We ran r2SCAN, against HSE06's band edges on Ga substituting for Ge in Li₂Ag₈Be₅Ge₄SiS₂₀ in C2 and found that its ionization energy of the deepest defect level, measured from the nearer band edge is 0.19 eV and its EA − EV of the dopant is 0.19 eV.
When TaN₂H₂ in R3m is calculated with r2SCAN+rVV10, the cell volume per atom is 8.7 A^3/atom.
When the (100) surface of CuMg₂₄Cd₇O₃₁F in Cm is calculated with r2SCAN (remark: may be polar), the surface energy γ is 1.24 J m-2.
When gadolinium pyrosilicate (Gd₂Si₂O₇) in P4₁2₁2 is calculated with HSE06, the computed lowest direct bandgap is 6.74 eV.
When the (110) surface of thorium pyrophosphate (ThP₂O₇) in P1̄ is calculated with r2SCAN, the surface energy γ is 0.70 J m-2.
When Ca₃PdSnO₆ in C2/c is calculated with r2SCAN+rVV10, the bulk modulus is 103 GPa.
We ran r2SCAN on LiLa₅Si₄ON₁₀ in P1 and found that its formation energy per atom is -1.71 eV per atom.
When AgAlSiO4 in P63 is calculated with HSE06, the computed lowest direct bandgap is 3.98 eV, the computed Eg (with SOC) is 3.93 eV, the D_calc is 2.93 g/cc and the energy relative to competing phases is 24 meV atom⁻¹.